Computed values

With harmonic transition-state theory on optB88-vdW//rev-vdW-DF2, we obtain for the reaction Ir(cod)(Cp)* → Ir(Cp)* + cod* on Ir(111) precovered with 5.6 NH per nm² (1.61 nm² cell, cod: 1,5-cyclooctadiene) (remark: the same calculation in rev-vdW-DF2 missed its lab check on clean surfaces' barriers; the layer has a lower arrangement that the search missed; the search may have missed a lower arrangement of the layer; DFT didn't follow the whole path; may be too fast, as any rise to the separated fragments isn't counted) a 200 °C forward rate constant, log10(k/s⁻¹) of -8.5, a 300 °C forward rate constant, log10(k/s⁻¹) of -4.6, a 400 °C forward rate constant, log10(k/s⁻¹) of -1.8 and a log₁₀ of the reaction probability per gas-surface collision at 300 °C, without blocking by the layer of -12.1.
With harmonic transition-state theory on optB88-vdW//rev-vdW-DF2, we obtain for the surface reaction cyclo[CH2CH2CH2CH2CH2CH2CHCH](ads) → cyclo[CH2CH2CH2CHCH2CH2CHCH](ads) + H(ads) on Rh(100) (remark: the same calculation in rev-vdW-DF2 missed its lab check on barriers) a 200 °C forward rate constant, log10(k/s⁻¹) of 6.2, a 300 °C forward rate constant, log10(k/s⁻¹) of 7.2, a 400 °C forward rate constant, log10(k/s⁻¹) of 8.0, a log10(k_rev/s⁻¹) at 300 °C, per site at unit coverages of 7.4 and a log10 of the reaction probability per incident gas molecule at 300 °C of 0.0.